formula, case, theory, remark, ¹⁷O quadrupolar coupling constant C_Q [MHz]
InGaZnO4 in the amorphous phase, "O atom (bonded to 1 In, 1 Ga and 1 Zn at 1.81 to 2.10 Å), defect-free, quenched sample 7", LAK on r²SCAN geometries, "such values missed their lab check; a learned potential made the glass; the sign means little, as η is near 1", -3.07